Relaxed structures from a DFT study of an O vacancy near the interface of amorphous Al2O3 on bixbyite In2O3(001)

They can include metastable forms and reference structures, such as a clean host or a free molecule. Learned potentials proposed many of the starting structures, and made any amorphous part.

A periodic cell (Al44In48O137, charge +2), relaxed in r2SCAN:
229
Lattice="10.1571 0 0 0 10.1571 0 0 0 26.5713" pbc="T T T"
O 6.649 4.095 0.047
O 8.788 6.276 0.038
O 9.469 3.231 0.114
O 4.154 9.016 0.142
O 1.976 4.648 0.215
In 2.583 7.677 1.009
In 5.138 0.503 1.174
In 7.817 2.63 1.238
In 2.809 2.925 1.16
In 0.094 4.897 1.163
In 7.548 7.7 1.161
In 0.043 9.629 1.158
In 5.333 5.4 1.27
O 9.292 1.146 2.079
O 6.257 9.082 2.115
O 1.15 6.416 2.204
O 4.237 4.027 2.287
O 3.962 6.744 2.333
O 1.703 9.161 2.361
O 3.574 1.291 2.479
O 6.759 6.296 2.538
O 8.992 8.559 2.542
O 6.432 1.68 2.609
O 1.375 3.605 2.61
O 8.723 4.074 2.563
In 7.75 0.091 3.359
In 2.644 5.219 3.383
In 9.984 2.647 3.709
In 0.445 7.715 3.737
In 5.489 7.733 3.689
In 4.896 2.623 3.786
In 2.633 0.139 3.991
In 7.769 5.192 4.112
O 3.963 8.697 4.745
O 1.339 1.693 4.839
O 6.423 3.639 4.84
O 9.078 6.767 4.847
O 8.725 1.247 4.853
O 3.637 4.097 4.921
O 1.711 6.328 4.921
O 6.749 9.152 4.865
O 6.295 6.412 5.245
O 1.23 9.097 5.196
O 4.072 1.297 5.259
O 9.213 3.999 5.293
In 0.139 0.482 6.241
In 2.664 7.763 6.246
In 7.732 7.753 6.245
In 5.209 9.948 6.228
In 2.679 2.68 6.262
In 7.769 2.676 6.253
In 5.21 4.873 6.266
In 0.139 5.552 6.283
O 6.323 1.348 7.18
O 1.274 4.03 7.239
O 4.096 6.426 7.209
O 9.174 9.101 7.174
O 3.634 9.196 7.547
O 1.712 1.257 7.588
O 9.117 1.714 7.649
O 6.803 4.119 7.572
O 8.726 6.354 7.579
O 6.402 8.742 7.633
O 4.025 3.644 7.685
O 1.335 6.804 7.67
In 7.749 0.155 8.413
In 2.692 5.235 8.463
In 0.502 2.691 8.788
In 5.584 2.705 8.796
In 4.867 7.783 8.77
In 9.957 7.787 8.781
In 2.691 0.17 9.123
In 7.776 5.247 9.119
O 6.433 6.833 9.845
O 6.812 1.292 9.94
O 4.026 1.745 9.948
O 9.137 3.679 9.879
O 1.343 8.765 9.894
O 8.737 9.221 9.941
O 1.73 4.127 10.014
O 3.651 6.378 9.985
O 6.377 4.069 10.328
O 9.214 6.442 10.348
O 4.106 9.159 10.318
O 1.273 1.376 10.37
In 5.219 0.541 11.321
In 7.822 2.728 11.282
In 0.176 4.903 11.323
In 5.28 5.628 11.303
In 2.698 7.831 11.306
In 7.749 7.803 11.287
In 0.137 10.008 11.307
In 2.697 2.697 11.371
O 4.159 4.063 12.222
O 6.307 9.15 12.229
O 9.219 1.396 12.379
O 1.274 6.447 12.355
O 6.456 1.827 12.613
O 6.839 6.377 12.615
O 8.808 4.135 12.66
O 4.056 6.91 12.698
O 9.115 8.787 12.651
O 1.707 9.216 12.663
O 1.428 3.684 12.818
O 3.657 1.342 12.864
In 7.707 0.169 13.415
In 2.789 5.309 13.426
In 4.983 2.787 13.82
In 0.427 7.767 13.792
In 10.028 2.755 13.932
In 5.542 7.798 13.918
In 7.939 5.346 14.167
In 2.583 0.1 14.272
O 4.109 4.476 14.903
O 8.977 7.01 14.908
O 6.992 9.03 14.871
O 6.768 3.63 15.027
O 4.187 9.108 15.022
O 1.107 1.447 15.102
O 8.72 1.166 15.198
O 5.847 1.337 15.182
O 2.13 6.292 15.25
O 6.23 6.272 15.275
O 9.402 4.179 15.39
O 1.149 8.93 15.441
Al 7.312 2.079 15.772
Al 7.98 8.092 15.908
Al 4.811 0.251 16.048
Al -0.001 0.205 16.085
Al 5.899 4.771 16.1
O 3.387 1.252 16.302
Al 3.134 5.023 16.324
O 1.705 3.932 16.462
Al 1.753 7.404 16.625
Al 0.138 4.822 16.745
Al 1.943 2.132 16.751
O 9.134 9.074 16.892
O 4.659 4.143 17.221
O 7.415 4.912 17.319
O 0.241 6.544 17.258
O 7.011 7.704 17.341
O 0.634 1.118 17.533
O 5.678 10.093 17.523
O 7.392 2.139 17.552
O 3.125 6.33 17.565
O 1.447 8.606 17.978
Al 7.382 6.332 18.314
Al 9.849 8.107 18.282
Al 8.01 3.599 18.371
O 9.802 4.01 18.371
Al 5.894 8.553 18.431
O 2.456 2.813 18.551
Al 4.164 3.276 18.637
Al 6.616 0.929 18.69
O 4.248 8.296 18.942
Al 0.752 0.663 19.243
O 5.907 6.462 19.226
Al 2.614 8.753 19.248
Al 3.928 6.47 19.254
O 5.064 1.89 19.442
Al 1.084 3.547 19.441
O 8.715 6.946 19.358
O 6.872 9.482 19.558
O 9.751 9.468 19.616
O 6.919 3.935 19.721
O 2.455 0.271 19.755
O 4.174 4.622 19.802
O 2.289 7.195 20.015
O 7.791 1.484 20.073
O 0.296 2.127 20.171
O 1.798 4.624 20.671
Al 5.883 5.299 20.652
Al 8.261 9.82 20.657
Al 3.936 0.962 20.764
Al 6.442 2.551 20.864
Al 8.453 6.79 21.137
Al 1.518 6.278 21.267
O 4.543 6.482 21.291
Al 9.187 2.234 21.459
Al 3.566 4.115 21.536
O 5.579 1.161 21.718
O 3.077 2.318 21.662
O 7.297 5.644 21.741
O 5.395 3.905 21.808
O 9.973 6.176 21.822
O 7.833 8.346 21.781
O 3.667 9.528 21.796
O 9.189 0.523 22.018
O 7.703 2.9 22.114
Al 3.909 7.777 22.245
O 0.067 3.405 22.48
O 2.276 7.165 22.6
Al 1.729 2.856 22.974
Al 6.814 4.109 23.061
O 2.754 4.39 23.134
Al 2.966 0.184 23.226
O 1.464 1.04 23.209
Al 9.869 5.072 23.249
Al 5.905 1.103 23.428
Al 7.036 8.181 23.391
Al 10.096 0.153 23.478
O 5.146 7.885 23.761
O 0.093 8.648 23.985
O 7.003 9.9 24.008
O 6.196 5.337 24.145
O 4.435 0.512 24.18
O 6.161 2.671 24.162
O 8.578 4.367 24.308
Al 1.677 7.561 24.269
O 2.681 9.016 24.305
O 8.018 7.147 24.404
O 0.587 6.073 24.479
O 9.282 1.21 24.734
O 1.245 3.279 24.696
Al 4.831 6.115 24.932
Al 9.686 2.964 25.018
Al 2.394 4.775 25.041
Al 4.276 9.069 25.002
O 3.092 6.612 25.119
Al 7.915 0.291 25.45
Al 7.484 5.602 25.42
Al 9.519 7.589 25.368
O 4.21 4.484 25.5
Al 5.385 3.154 25.674
O 5.998 6.665 26.27
O 0.911 8.094 26.34
O 8.596 9.038 26.284
O 6.886 1.165 26.503
O 4.312 2.072 26.561

A periodic cell (Al44In48O137, charge +1, net moment 1 μB), relaxed in r2SCAN:
229
Lattice="10.1571 0 0 0 10.1571 0 0 0 26.5713" pbc="T T T"
O 6.721 4.165 0.026
O 3.666 9.666 0.263
In 0.131 4.921 0.976
In 2.566 7.933 0.985
In 7.878 2.724 1.122
In 2.825 2.938 1.077
In 5.295 5.499 1.14
In 5.221 0.605 1.196
In 7.601 7.781 1.153
In 0.096 10.002 1.158
O 1.184 6.451 2.07
O 6.245 9.141 2.091
O 9.208 1.36 2.191
O 4.207 4.112 2.198
O 3.959 6.877 2.227
O 8.767 4.199 2.433
O 1.647 9.217 2.446
O 3.586 1.428 2.455
O 1.378 3.696 2.495
O 6.737 6.365 2.479
O 9.021 8.74 2.479
O 6.423 1.798 2.579
In 2.635 5.306 3.29
In 7.732 0.203 3.359
In 0.435 7.789 3.643
In 5.471 7.798 3.635
In 4.874 2.736 3.74
In 9.986 2.774 3.669
In 2.629 0.229 3.974
In 7.758 5.264 4.017
O 3.958 8.769 4.721
O 1.325 1.788 4.802
O 6.416 3.723 4.805
O 1.69 6.406 4.845
O 9.063 6.851 4.78
O 6.734 9.226 4.839
O 8.71 1.328 4.882
O 3.617 4.191 4.873
O 4.065 1.379 5.232
O 9.185 4.088 5.229
O 6.283 6.481 5.199
O 1.216 9.172 5.196
In 0.117 0.547 6.214
In 7.75 2.743 6.226
In 2.661 2.755 6.224
In 5.197 4.947 6.228
In 0.123 5.632 6.22
In 2.637 7.831 6.202
In 7.717 7.816 6.201
In 5.189 10.009 6.202
O 6.301 1.402 7.17
O 1.239 4.094 7.2
O 4.066 6.484 7.18
O 9.149 9.158 7.166
O 6.775 4.17 7.55
O 8.7 6.399 7.544
O 3.614 9.249 7.53
O 1.695 1.323 7.565
O 9.089 1.775 7.644
O 1.309 6.862 7.629
O 6.379 8.787 7.611
O 4.005 3.705 7.654
In 7.727 0.202 8.397
In 2.657 5.286 8.431
In 4.841 7.827 8.747
In 0.479 2.74 8.765
In 5.551 2.743 8.776
In 9.922 7.825 8.758
In 2.654 0.202 9.101
In 7.753 5.281 9.095
O 6.397 6.861 9.839
O 6.776 1.318 9.936
O 3.997 1.768 9.927
O 9.103 3.7 9.882
O 1.31 8.788 9.887
O 8.698 9.247 9.937
O 1.699 4.161 9.986
O 3.619 6.415 9.962
O 6.357 4.097 10.308
O 9.181 6.466 10.331
O 4.068 9.185 10.31
O 1.232 1.395 10.352
In 5.184 0.558 11.318
In 2.663 2.711 11.348
In 7.783 2.742 11.286
In 0.129 4.911 11.315
In 5.24 5.642 11.286
In 7.709 7.818 11.285
In 2.667 7.85 11.301
In 0.099 10.025 11.304
O 4.125 4.067 12.172
O 6.265 9.16 12.241
O 9.177 1.398 12.397
O 1.229 6.455 12.351
O 6.417 1.838 12.622
O 6.797 6.387 12.628
O 9.079 8.786 12.65
O 8.764 4.14 12.674
O 4.017 6.909 12.695
O 1.662 9.22 12.665
O 1.36 3.671 12.779
O 3.606 1.338 12.856
In 7.663 0.151 13.435
In 2.732 5.295 13.398
In 4.931 2.78 13.83
In 0.386 7.766 13.803
In 5.504 7.766 13.945
In 9.999 2.748 13.954
In 7.888 5.331 14.18
In 2.536 0.095 14.279
O 3.889 4.313 14.832
O 8.94 6.988 14.921
O 6.974 8.97 14.891
O 4.139 9.099 15.015
O 6.741 3.598 15.069
O 8.69 1.125 15.214
O 5.804 1.289 15.175
O 1.076 1.438 15.159
O 6.129 6.173 15.299
O 2.121 6.285 15.256
O 9.375 4.158 15.421
O 1.099 8.924 15.453
Al 7.269 2.029 15.772
Al 7.985 8.076 15.955
Al 4.764 0.217 16.07
Al 10.135 0.189 16.141
Al 6.025 4.725 16.257
Al 3.106 4.956 16.296
O 3.361 1.232 16.39
O 1.662 3.899 16.502
Al 1.72 7.337 16.656
Al 1.9 2.113 16.812
Al 0.103 4.771 16.808
O 9.118 9.057 16.949
O 4.652 4.078 17.178
O 0.196 6.505 17.281
O 7.49 4.851 17.401
O 7.039 7.6 17.372
O 7.34 2.098 17.533
O 5.668 9.968 17.497
O 0.6 1.102 17.616
O 3.067 6.221 17.588
O 1.457 8.545 17.992
Al 9.858 8.102 18.342
Al 8.058 3.463 18.445
Al 7.447 6.278 18.409
Al 5.878 8.444 18.447
O 9.835 3.955 18.466
O 2.406 2.796 18.605
Al 4.146 3.168 18.597
Al 6.553 0.86 18.675
O 4.221 8.166 18.953
O 5.008 1.757 19.333
Al 3.86 6.338 19.257
O 5.916 6.411 19.258
Al 2.607 8.699 19.288
Al 0.769 0.702 19.358
O 8.764 6.931 19.438
Al 1.131 3.57 19.59
O 6.837 9.408 19.562
O 6.944 3.896 19.728
O 9.771 9.485 19.656
O 2.462 0.217 19.805
O 4.189 4.493 19.755
O 7.758 1.439 19.958
O 2.228 7.139 20.053
O 0.352 2.175 20.388
Al 5.896 5.192 20.617
Al 8.232 9.852 20.631
Al 4.048 0.946 20.73
Al 6.661 2.538 20.929
O 1.849 4.611 20.906
Al 8.498 6.774 21.233
O 4.381 6.181 21.29
Al 1.561 6.319 21.431
O 3.191 2.309 21.575
Al 3.653 4.097 21.602
O 5.707 1.164 21.677
O 7.239 5.691 21.724
O 3.906 9.369 21.661
O 5.517 3.84 21.815
O 7.9 8.37 21.783
Al 9.494 2.21 21.868
O 9.999 6.054 21.915
O 9.116 0.492 22.054
O 7.982 3.034 22.074
Al 4.099 7.637 22.177
O 1.486 0.694 22.729
O 2.387 7.364 22.665
Al 2.935 9.909 23.014
Al 6.976 4.241 23.057
Al 2.273 2.376 23.209
O 0.365 3.104 23.243
Al 7.015 8.281 23.346
Al 5.75 1.162 23.421
O 3.009 4.046 23.419
Al 10.01 4.957 23.397
Al -0.001 10.074 23.358
O 5.306 7.723 23.48
O 4.023 0.958 23.828
O 0.123 8.44 23.898
O 6.849 9.978 24.012
O 6.233 2.686 24.13
O 8.471 4.676 24.131
O 6.099 5.279 24.229
O 1.053 5.785 24.337
O 7.978 7.293 24.415
Al 1.781 7.625 24.451
O 2.595 9.251 24.548
O 9.416 0.94 24.672
Al 5.008 6.507 24.873
O 1.9 1.846 25.031
Al 2.645 4.992 25.007
Al 0.203 2.394 25.12
O 3.266 6.732 25.112
Al 7.527 5.688 25.348
Al 7.897 0.299 25.39
Al 9.471 7.724 25.403
Al 3.233 0.595 25.476
Al 5.446 3.365 25.555
O 4.289 4.684 25.837
O 0.987 7.829 26.153
O 4.319 2.03 26.287
O 6.114 6.853 26.265
O 8.62 9.09 26.286
O 9.55 3.154 26.429
O 1.796 4.261 26.383
O 6.966 1.174 26.531
O 8.846 6.308 26.535

A periodic cell (Al44In48O137, charge +1, net moment 1 μB), relaxed in r2SCAN:
229
Lattice="10.1571 0 0 0 10.1571 0 0 0 26.5713" pbc="T T T"
O 8.794 6.303 0.039
O 9.458 3.24 0.118
O 6.643 4.105 0.05
O 4.147 9.007 0.149
O 1.972 4.639 0.188
In 2.537 7.696 0.99
In 2.775 2.908 1.124
In 0.1 4.925 1.132
In 5.129 0.504 1.175
In 7.628 7.761 1.21
In 0.156 9.993 1.191
In 7.79 2.691 1.264
In 5.325 5.439 1.264
O 6.266 9.112 2.128
O 9.198 1.314 2.235
O 1.131 6.437 2.198
O 4.213 4.05 2.257
O 3.947 6.773 2.333
O 1.72 9.143 2.405
O 3.56 1.308 2.49
O 6.756 6.351 2.533
O 9.053 8.722 2.512
O 6.391 1.714 2.62
O 1.367 3.635 2.613
O 8.715 4.165 2.562
In 7.732 0.156 3.389
In 2.627 5.247 3.355
In 9.965 2.724 3.738
In 0.438 7.778 3.7
In 5.468 7.77 3.671
In 4.865 2.661 3.769
In 2.626 0.167 4.002
In 7.752 5.241 4.108
O 6.404 3.675 4.842
O 9.068 6.828 4.831
O 3.963 8.73 4.766
O 8.699 1.286 4.928
O 1.32 1.731 4.852
O 3.619 4.134 4.918
O 1.699 6.366 4.911
O 6.735 9.188 4.875
O 6.28 6.45 5.246
O 1.221 9.135 5.22
O 4.059 1.335 5.272
O 9.185 4.053 5.312
In 0.122 0.517 6.249
In 2.65 7.792 6.237
In 7.722 7.791 6.237
In 5.195 9.979 6.229
In 2.663 2.714 6.255
In 7.749 2.71 6.265
In 5.194 4.903 6.253
In 0.135 5.602 6.264
O 6.303 1.375 7.201
O 1.256 4.065 7.239
O 4.082 6.451 7.212
O 9.162 9.131 7.191
O 1.701 1.291 7.6
O 6.781 4.149 7.58
O 8.714 6.384 7.577
O 6.392 8.768 7.642
O 3.623 9.219 7.558
O 9.098 1.747 7.683
O 4.01 3.673 7.688
O 1.326 6.835 7.675
In 7.738 0.181 8.418
In 2.676 5.26 8.457
In 0.494 2.718 8.789
In 5.566 2.728 8.796
In 4.856 7.804 8.765
In 9.943 7.812 8.778
In 2.678 0.189 9.123
In 7.768 5.269 9.113
O 6.42 6.85 9.849
O 9.127 3.703 9.888
O 1.331 8.782 9.9
O 6.798 1.31 9.951
O 4.016 1.76 9.952
O 1.723 4.147 10.018
O 3.64 6.394 9.986
O 8.722 9.241 9.953
O 6.371 4.086 10.331
O 4.093 9.174 10.325
O 1.262 1.393 10.38
O 9.206 6.462 10.351
In 5.21 0.552 11.322
In 7.811 2.74 11.282
In 0.165 4.917 11.324
In 5.268 5.638 11.299
In 2.689 7.842 11.306
In 7.739 7.815 11.288
In 0.127 10.02 11.31
In 2.688 2.709 11.371
O 4.153 4.069 12.219
O 6.296 9.159 12.235
O 9.206 1.404 12.384
O 1.266 6.455 12.361
O 6.448 1.837 12.619
O 6.831 6.384 12.618
O 8.801 4.142 12.664
O 4.047 6.913 12.699
O 9.107 8.795 12.658
O 1.698 9.223 12.666
O 1.418 3.69 12.819
O 3.649 1.346 12.866
In 7.694 0.172 13.421
In 2.783 5.31 13.428
In 4.973 2.785 13.826
In 0.419 7.772 13.795
In 10.024 2.754 13.932
In 5.538 7.788 13.921
In 7.929 5.342 14.169
In 2.582 0.098 14.275
O 4.09 4.453 14.897
O 8.97 7.004 14.906
O 6.99 9.017 14.873
O 6.765 3.615 15.034
O 4.184 9.096 15.018
O 1.1 1.442 15.099
O 8.716 1.153 15.2
O 5.846 1.32 15.178
O 6.215 6.247 15.274
O 2.139 6.284 15.255
O 9.397 4.174 15.389
O 1.148 8.924 15.441
Al 7.308 2.062 15.775
Al 7.983 8.086 15.914
Al 4.811 0.232 16.048
Al 0 0.193 16.085
Al 5.917 4.755 16.124
O 3.384 1.235 16.287
Al 3.136 5.001 16.328
O 1.701 3.917 16.455
Al 1.76 7.38 16.637
Al 1.944 2.12 16.754
Al 0.135 4.804 16.75
O 9.137 9.062 16.893
O 4.662 4.111 17.215
O 7.425 4.892 17.323
O 0.239 6.527 17.252
O 7.014 7.679 17.337
O 0.639 1.099 17.529
O 7.39 2.118 17.549
O 5.677 10.065 17.519
O 3.126 6.3 17.574
O 1.452 8.585 17.977
Al 7.391 6.313 18.32
Al 9.852 8.09 18.286
Al 8.016 3.571 18.378
O 9.807 3.989 18.369
Al 5.891 8.52 18.433
O 2.46 2.796 18.537
Al 4.172 3.247 18.639
Al 6.613 0.903 18.693
O 4.243 8.269 18.938
Al 0.758 0.639 19.24
O 5.91 6.44 19.218
Al 3.924 6.445 19.281
Al 2.611 8.724 19.261
O 5.067 1.854 19.433
Al 1.093 3.528 19.447
O 8.722 6.933 19.355
O 9.752 9.449 19.607
O 6.873 9.453 19.552
O 2.458 0.246 19.744
O 6.919 3.91 19.713
O 4.185 4.588 19.801
O 2.274 7.166 20.01
O 7.79 1.457 20.06
O 0.296 2.104 20.153
O 1.808 4.604 20.665
Al 5.889 5.277 20.657
Al 8.261 9.799 20.655
Al 3.951 0.921 20.767
Al 6.458 2.529 20.871
Al 8.461 6.775 21.142
Al 1.531 6.254 21.29
O 4.538 6.465 21.267
Al 9.214 2.201 21.467
Al 3.582 4.062 21.534
O 3.09 2.276 21.625
O 5.598 1.135 21.72
O 7.303 5.629 21.724
O 5.416 3.877 21.807
O 9.974 6.138 21.806
O 7.839 8.331 21.777
O 3.681 9.492 21.777
O 9.195 0.492 22.004
O 7.733 2.888 22.098
Al 3.922 7.744 22.269
O 0.109 3.345 22.469
O 2.287 7.144 22.608
Al 1.765 2.788 22.988
Al 6.847 4.073 23.079
O 2.799 4.304 23.123
Al 2.969 0.117 23.222
O 1.474 0.975 23.158
Al 9.899 4.996 23.206
Al 5.899 1.07 23.44
Al 7.049 8.18 23.397
Al 10.099 0.116 23.473
O 5.182 7.886 23.724
O 0.068 8.607 23.965
O 7.021 9.896 24.019
O 6.231 5.317 24.137
O 4.433 0.464 24.178
O 6.176 2.641 24.164
O 8.601 4.343 24.288
Al 1.686 7.479 24.345
O 2.685 8.961 24.293
O 0.795 5.82 24.361
O 8.043 7.149 24.409
O 9.28 1.206 24.697
O 1.298 3.152 24.712
Al 4.855 6.045 24.939
Al 9.728 2.932 25.035
Al 2.357 4.76 24.989
Al 4.271 9.003 25.005
O 3.179 6.594 25.087
Al 7.504 5.621 25.42
Al 9.486 7.699 25.419
Al 7.928 0.311 25.462
O 4.21 4.435 25.481
Al 5.394 3.13 25.682
O 1.002 7.812 26.137
O 6.008 6.659 26.25
O 8.622 9.073 26.306
O 6.906 1.183 26.524
O 4.321 2.054 26.568

A periodic cell (Al44In48O137, charge +1, net moment 1 μB), relaxed in r2SCAN:
229
Lattice="10.1571 0 0 0 10.1571 0 0 0 26.5713" pbc="T T T"
O 8.818 6.3 -0.003
O 9.442 3.227 0.106
O 6.485 3.931 0.168
O 1.946 4.58 0.184
O 3.953 9.305 0.349
In 2.579 7.704 0.989
In 0.083 4.915 1.129
In 0.157 9.909 1.135
In 2.69 2.861 1.153
In 5.309 5.399 1.217
In 7.61 7.716 1.171
In 7.793 2.648 1.261
In 5.222 0.503 1.368
O 9.211 1.258 2.205
O 4.173 3.999 2.207
O 1.152 6.421 2.175
O 6.305 9.052 2.171
O 3.969 6.75 2.311
O 1.706 9.137 2.425
O 3.571 1.345 2.499
O 6.747 6.302 2.517
O 9.062 8.663 2.473
O 1.337 3.632 2.634
O 8.711 4.133 2.553
O 6.424 1.688 2.699
In 2.626 5.236 3.337
In 7.796 0.091 3.408
In 9.953 2.693 3.734
In 5.481 7.722 3.683
In 0.45 7.758 3.688
In 4.86 2.686 3.788
In 2.622 0.156 4.001
In 7.758 5.226 4.096
O 3.973 8.718 4.749
O 1.325 1.718 4.845
O 6.407 3.672 4.847
O 9.073 6.816 4.823
O 8.715 1.266 4.926
O 3.624 4.14 4.909
O 1.705 6.355 4.899
O 6.75 9.166 4.886
O 1.223 9.12 5.225
O 4.059 1.325 5.266
O 9.183 4.037 5.305
O 6.292 6.433 5.251
In 2.653 7.783 6.232
In 7.73 7.776 6.245
In 5.201 9.969 6.223
In 0.133 0.502 6.258
In 2.662 2.707 6.25
In 7.751 2.699 6.265
In 5.2 4.898 6.263
In 0.137 5.591 6.254
O 6.304 1.367 7.195
O 1.257 4.056 7.227
O 4.083 6.447 7.207
O 9.164 9.121 7.195
O 3.624 9.214 7.548
O 1.703 1.286 7.596
O 6.783 4.138 7.58
O 8.718 6.368 7.574
O 6.392 8.759 7.643
O 9.099 1.736 7.678
O 4.01 3.666 7.68
O 1.324 6.826 7.665
In 7.736 0.172 8.42
In 2.673 5.255 8.452
In 0.49 2.714 8.786
In 5.564 2.72 8.796
In 4.853 7.802 8.766
In 9.943 7.801 8.78
In 2.676 0.181 9.119
In 7.764 5.262 9.114
O 6.416 6.845 9.849
O 4.011 1.752 9.942
O 9.12 3.693 9.885
O 1.328 8.776 9.896
O 6.792 1.302 9.951
O 1.714 4.143 10.003
O 3.633 6.394 9.978
O 8.72 9.233 9.953
O 6.367 4.082 10.326
O 9.197 6.456 10.348
O 4.09 9.171 10.322
O 1.255 1.385 10.371
In 5.2 0.551 11.328
In 7.8 2.735 11.285
In 0.153 4.908 11.317
In 5.26 5.635 11.296
In 2.684 7.841 11.305
In 7.731 7.814 11.291
In 0.121 10.017 11.311
In 2.681 2.704 11.359
O 4.143 4.063 12.183
O 6.287 9.157 12.238
O 9.195 1.4 12.383
O 1.25 6.454 12.351
O 6.436 1.839 12.625
O 6.819 6.388 12.621
O 8.781 4.142 12.662
O 4.04 6.91 12.694
O 9.101 8.79 12.658
O 1.692 9.219 12.662
O 1.39 3.682 12.787
O 3.639 1.341 12.856
In 7.685 0.167 13.422
In 2.757 5.302 13.4
In 4.953 2.789 13.831
In 0.416 7.769 13.8
In 10.011 2.76 13.931
In 5.524 7.785 13.93
In 7.914 5.348 14.164
In 2.573 0.102 14.271
O 3.967 4.379 14.84
O 8.959 7.008 14.91
O 6.986 9.008 14.878
O 4.172 9.1 15.019
O 1.1 1.457 15.095
O 6.762 3.619 15.051
O 8.712 1.156 15.196
O 5.836 1.314 15.179
O 2.147 6.317 15.245
O 6.166 6.22 15.274
O 9.392 4.191 15.385
O 1.135 8.943 15.434
Al 7.298 2.057 15.768
Al 7.998 8.105 15.928
Al 0.002 0.207 16.086
Al 4.8 0.23 16.056
Al 6.001 4.761 16.194
O 3.381 1.244 16.307
Al 3.131 5.006 16.296
O 1.686 3.936 16.45
Al 1.762 7.389 16.639
Al 1.935 2.141 16.745
Al 0.13 4.824 16.749
O 9.145 9.081 16.907
O 4.669 4.115 17.163
O 0.235 6.55 17.249
O 7.037 7.665 17.342
O 7.461 4.906 17.353
O 0.636 1.119 17.526
O 7.382 2.126 17.538
O 5.674 10.035 17.518
O 3.096 6.282 17.582
O 1.478 8.603 17.971
Al 9.88 8.115 18.302
Al 8.046 3.553 18.39
O 9.819 4.01 18.373
Al 7.444 6.33 18.357
O 2.453 2.816 18.524
Al 5.897 8.489 18.453
Al 4.173 3.234 18.583
Al 6.606 0.898 18.678
O 4.238 8.241 18.947
Al 0.77 0.685 19.242
Al 3.864 6.423 19.282
O 5.96 6.49 19.256
Al 2.622 8.756 19.275
O 5.072 1.862 19.388
O 8.77 6.953 19.384
Al 1.118 3.583 19.458
O 6.881 9.46 19.547
O 9.774 9.487 19.607
O 6.946 3.933 19.71
O 4.224 4.57 19.724
O 2.47 0.28 19.756
O 7.793 1.484 20.027
O 2.233 7.239 20.06
O 0.308 2.15 20.153
O 1.838 4.706 20.641
Al 5.91 5.271 20.623
Al 8.27 9.821 20.644
Al 3.953 0.99 20.749
Al 6.476 2.549 20.849
O 4.399 6.34 21.21
Al 8.495 6.795 21.174
Al 1.585 6.338 21.393
Al 9.232 2.242 21.47
Al 3.589 4.173 21.487
O 3.087 2.378 21.551
O 5.597 1.161 21.668
O 7.296 5.662 21.728
O 5.425 3.898 21.792
O 7.867 8.36 21.768
O 3.737 9.462 21.752
O 10.016 6.191 21.869
O 9.167 0.53 21.997
O 7.74 2.913 22.089
Al 4.027 7.709 22.237
O 0.131 3.392 22.449
O 2.351 7.324 22.71
Al 1.802 2.808 22.931
O 1.459 0.972 23.029
Al 6.84 4.088 23.066
O 2.764 4.401 23.086
Al 2.902 10.155 23.135
Al 9.974 5.03 23.251
Al 5.837 1.095 23.389
Al 6.998 8.181 23.352
Al 10.084 0.15 23.452
O 5.274 7.637 23.517
O 4.227 0.797 24.009
O 0.11 8.655 23.976
O 6.912 9.908 23.99
O 6.194 2.629 24.168
O 6.249 5.263 24.204
O 8.652 4.378 24.298
O 0.827 5.917 24.42
O 8.065 7.192 24.358
Al 1.77 7.631 24.47
O 2.607 9.268 24.598
O 9.237 1.209 24.691
O 1.307 3.151 24.668
Al 4.892 6.234 24.875
Al 9.733 2.931 25.021
Al 2.374 4.82 25.002
O 3.171 6.668 25.22
Al 7.562 5.699 25.332
Al 7.848 0.302 25.428
Al 9.499 7.727 25.383
O 4.194 4.484 25.458
Al 3.635 0.191 25.584
Al 5.31 3.125 25.626
O 0.955 7.939 26.231
O 6.081 6.662 26.257
O 8.591 9.082 26.274
O 4.12 1.836 26.355
O 6.83 1.123 26.556
